Calculated properties

K3ZnP2H (space group Cm) by r²SCAN => cell volume per atom 32.3 Å^3/atom
tetragonal TaMnSr2O6 (space group I4/m, No. 87) by HSE06 => calculated bandgap 2.52 eV